Calculated properties

| Crystal | Case | Theory | Remark | Change in transition-state energy from the clean surface, with both energies relative to the gas [eV] |
|---|---|---|---|---|
| reaction Ru(EtCp)(dmpd)* → Ru(dmpd)* + (EtCp)* on Ru(0001) precovered with 0.6 dmpd per nm² | 1.59 nm² cell, dmpd: 2,4-dimethylpentadienyl | rev-vdW-DF2 | this method missed its lab check on clean surfaces' barriers; DFT didn't follow the whole path; the saddle is mainly another motion than the bond's breaking; it binds differently on the clean surface; the clean surface's value is doubtful | 0.53 |
| HCOOH* dissociation to HCOO* and H* on the PhEt-covered Mo(110) surface (1.7 PhEt/nm²) | 1.75 nm² cell, PhEt: ethylbenzene | optB88-vdW//rev-vdW-DF2 | the same calculation in rev-vdW-DF2 missed its lab check on clean surfaces' barriers; the search may have missed a lower arrangement of the layer; the clean surface's cell may differ in width | -0.07 |
| O2* → 2 O* step over Rh(111) with ethylcyclopentadienyl (EtCp) preadsorbed at 1.9 ligands/nm² | slab cell with a surface area of 1.57 nm² | optB88-vdW//rev-vdW-DF2 | the same calculation in rev-vdW-DF2 missed its lab check on clean surfaces' barriers; the clean surface's value is doubtful; the clean surface's cell may differ in width | -0.32 |
| NH3* decomposition to NH2* + H* over Ir(111) in the presence of coadsorbed ethylcyclopentadienyl (EtCp) at 1.2 nm⁻² | slab cell with a surface area of 1.61 nm² | RPBE//rev-vdW-DF2 | the clean surface's cell may differ in width | 0.15 |